We ran LDA on a parallel bilayer of BN in Ab Ab stacking (under +1% biaxial strain, stacking listed bottom to top, anions in uppercase) (remark: not checked against measurements) and found that its energy relative to Ab Bc stacking is 27.52 meV per unit cell and its interlayer gap Δz between the interfacial atomic planes is 3.591 Å.